Simulation summary

bismuthinite (Bi₂S₃) (Pnma, No. 62) by rev-vdW-DF2 -> ρ 6.32 g/cm³; vs observed: density = 6.643 g/cm³ (bismuthinite, native mineral, specific gravity)
Ti₆N₅ (C2/m, No. 12) by r²SCAN+DMFT at 600 K, paramagnetic -> DMFT mass enhancement 1.17, Sommerfeld coefficient γ per formula unit from DMFT 15.7 mJ/(mol K²), equal-time local moment from DMFT 1.469 Bohr magnetons, long-time μ_loc (DMFT) 0.08 Bohr magnetons, DMFT bandgap E_g in the PM phase 0.0 eV
IrRbS₂ (R3̄m, No. 166) by the RPA on a second structure type (on r²SCAN's orbitals) -> RPA relative energy of the chalcopyrite phase 281 meV per atom, magnitude of the RPA energy difference from the chalcopyrite phase 281 meV per atom
Rb2Te (P63/mmc) by DFT-r2SCAN -> computed band gap E_g 2.00 eV; vs observed: Rb2Te (phase not stated): band gap = 3.3 eV
BaCd (Pm-3m) by the RPA on formation and cohesion (on r²SCAN's orbitals) -> atomisation energy per atom within the random phase approximation (RPA) 1.72 eV atom⁻¹, energy of formation from the elements within the RPA -0.31 eV atom⁻¹
BaBe2(PO4)2 (P-3m1) by AFQMC on cohesion (with the RPA's size correction) -> cohesive energy from auxiliary-field quantum Monte Carlo 5.86 eV atom⁻¹, fraction of the cohesive energy due to electron correlation 31 %
TiTaSi (Fmmm), (311) surface by DFT-r2SCAN -> work function φ 4.30 eV
Li₂NaSb (Fm3̄m, No. 225) by r²SCAN+rVV10 -> total magnetic moment per atom 0.00 μ_B/atom
Sc₄AsS₃ (R3̄m, No. 166) by r²SCAN+rVV10 -> compression modulus 103 GPa
BaHBr (P4/nmm, No. 129) by DFT-r2SCAN -> shear modulus μ 18 GPa, Young's modulus 45 GPa
VCsO₃ (Pbcm, No. 57) by DFT-HSE06 -> enthalpy of formation -2.43 eV atom⁻¹
NiMg₃O₄ (Pm3̄m, No. 221) by DFT-HSE06 -> average volume per atom 9.2 Å^3/atom
VTi₂O₄ (Fdd2, No. 43) by r²SCANh -> total magnetic moment per atom 0.14 μ_B/atom
SnKS₃ (P1̄, No. 2) by r²SCAN+rVV10 -> enthalpy of formation -0.82 eV atom⁻¹
FeLaSrO₄ (I4mm, No. 107), (103) face by r²SCAN+U -> E_surf 1.22 J/m²
Cs2CuMnCl6 (C2/m) by DFT-HSE06 -> computed band gap E_g 1.80 eV